We ran HSE06 hybrid DFT on TiCoSi [P21/m] (remark: doubtful: it includes the strain energy of another functional's geometry) and found that its formation energy is -0.64 eV/atom.
When AgTl3Rb2O2S [Pmm2, orthorhombic] is calculated with MS0, the formation energy is -0.55 eV/atom.
We ran HSE06 hybrid DFT on SnIn5Au3 [Imm2, orthorhombic] (remark: doubtful: it includes the strain energy of another functional's geometry) and found that its formation energy is -0.24 eV/atom.
When In2PdLa2 [C2/m, monoclinic] is calculated with PET-OMat-S (machine-learned potential), the formation energy is -0.62 eV/atom.
We ran DFT (PBEsol) on Ga2CuPdCa [I-4m2, tetragonal] and found that its formation energy is -0.50 eV/atom.
When TiTaNb2N4 [P4mm] is calculated with DFT (PBEsol), the formation energy is -1.35 eV/atom.
We ran r2SCAN meta-GGA on NbTbBa2O6 [I4/m, tetragonal] and found that its formation energy is -3.39 eV/atom.
When Al3RhRu3Ti [P4mm, tetragonal] is calculated with r2SCAN meta-GGA, the formation energy is -0.86 eV/atom.
We ran r²SCAN+rVV10 on Pt2Co3Rh5Ni6 [Fmm2] (remark: doubtful: it includes the strain energy of another functional's geometry) and found that its formation energy is 0.01 eV/atom.
We ran rev-vdW-DF2 on TiTe3 [P2_1/m, monoclinic] and found that its formation energy is -0.51 eV/atom.
When BiCa2KO5 [Immm, orthorhombic] is calculated with r2SCAN meta-GGA, the formation energy is -2.13 eV/atom.
When Ca2ZnGa6 [C2/m] is calculated with WC (remark: doubtful: it includes the strain energy of another functional's geometry), the formation energy is -0.36 eV/atom.
We ran rVV10 on ZrHf3SeTe7 [Cm, monoclinic] and found that its formation energy is -0.84 eV/atom.
We ran r²SCAN+D3(BJ) on Zn3SSeTe [Imm2] and found that its formation energy is -0.76 eV/atom.
When CoZr4 [Ibam, orthorhombic] is calculated with N12 (remark: doubtful: it includes the strain energy of another functional's geometry), the formation energy is -0.11 eV/atom.
When NiCo5Cr2 [I4/mmm, tetragonal] is calculated with r2SCAN meta-GGA (remark: doubtful), the formation energy is 0.24 eV/atom.
When CuGeAsS [R3m, rhombohedral] is calculated with SevenNet-0 (machine-learned potential), the formation energy is -0.20 eV/atom.
When Ba2Y2AgAuTe6 [Amm2] is calculated with DFT (PBEsol), the formation energy is -1.26 eV/atom.
We ran PET-OMat-S (machine-learned potential) on NiInGe [F-43m, cubic] and found that its formation energy is -0.12 eV/atom.
We ran r2SCAN meta-GGA on AgCa5 [C2/m, monoclinic] and found that its formation energy is -0.07 eV/atom.
When ZnPtSr [P-6m2, hexagonal] is calculated with optB88-vdW (remark: doubtful: it includes the strain energy of another functional's geometry), the formation energy is -0.78 eV/atom.
We ran vdW-DF-C09 on Sn2TaTi3 [P-3m1, trigonal] (remark: doubtful: it includes the strain energy of another functional's geometry) and found that its formation energy is -0.33 eV/atom.
We ran PET-OMat-S (machine-learned potential) on Cu2AgAu [Pmmm, orthorhombic] and found that its formation energy is 0.01 eV/atom.
When Cs2BeO2 [C2/m] is calculated with LAK (remark: doubtful: it includes the strain energy of another functional's geometry), the formation energy is -1.99 eV/atom.